r²SCAN gives Fe7GaN8 [F-43m] an E_f of -0.18 eV atom⁻¹.
r²SCAN gives the Li-Y-Al compound LiYAl6 [Fm-3m, #225] an E_f of -0.22 eV atom⁻¹.
r2SCAN+D4 gives the mercury zinc chloride HgZnCl4 [I-4, #82] an E_f of -1.09 eV atom⁻¹.
HSE predicts that SnSO4 [Pnma, #62] has an E_f of -1.39 eV atom⁻¹.
r²SCAN gives the sodium silver yttrium sulfide NaAgY2S4 [Imma, #74] an E_f of -1.83 eV atom⁻¹.
GGA-PBEsol gives the lanthanum silver antimonide LaAgSb2 [P4/nmm, #129] an E_f of -0.78 eV atom⁻¹.
r²SCAN gives Lu2(BO3)F3 [R32, #155] an E_f of -3.76 eV atom⁻¹.
r²SCAN gives La2Be2GeO7 [P-421m] an E_f of -3.10 eV atom⁻¹.
r2SCAN+rVV10 predicts that Pb2GeCl6 [P2_12_12_1, #19] has an E_f of -1.28 eV atom⁻¹.
r2SCAN+rVV10 predicts that AcTe3S [P4/nmm] has an E_f of -1.19 eV atom⁻¹.
r2SCAN+D4 gives P2SBr2 [P2/c, #13] an E_f of -0.24 eV atom⁻¹.
r2SCAN+rVV10 predicts that Sn3Ir2Te3 [R-3] (no spin) has an E_f of -0.41 eV atom⁻¹.
r²SCAN predicts that the Sr-Mn-Bi compound SrMn2Bi2 [P-3m1, #164] has an E_f of -0.47 eV atom⁻¹.
r²SCAN predicts that SbBO3 [P2_1/c, #14] has an E_f of -1.94 eV atom⁻¹.
r²SCAN predicts that ThRe2Ge2 [I4/mmm] has an E_f of -0.23 eV atom⁻¹.
r²SCAN predicts that CuSi3P4 [I-42m, #121] has an E_f of -0.17 eV atom⁻¹.
r²SCAN predicts that the Ru-Pd-Be compound Ru2Pd2Be3 [I4/mmm, #139] has an E_f of -0.41 eV atom⁻¹.
r2SCAN+D4 predicts that Ti2O3(C2O4) [C2/m, #12] has an E_f of -2.33 eV atom⁻¹.
r²SCAN predicts that the lanthanum actinium aluminum oxide LaAcAl2O6 [Pmma, #51] has an E_f of -3.60 eV atom⁻¹.
HSE predicts that SrInGaO4 [I-4] has an E_f of -1.98 eV atom⁻¹.
r²SCAN predicts that the Re-Tc compound Re3Tc [Pm-3m, #221] has an E_f of 0.06 eV atom⁻¹.
As measured, TlS (I4/mcm) has a formation enthalpy of -52.72 kJ/mol (298 K). GGA-PBE gives TlS [I4/mcm] an E_f of -0.21 eV atom⁻¹.
r2SCAN+D4 gives NbTe4I [P-1, #2] an E_f of -0.38 eV atom⁻¹.
Experimentally, AgGaS2 (I-42d) has a formation enthalpy of -302.8 kJ/mol (298 K, EMF). r²SCAN gives chalcopyrite AgGaS2 [I-42d] an E_f of -0.63 eV atom⁻¹.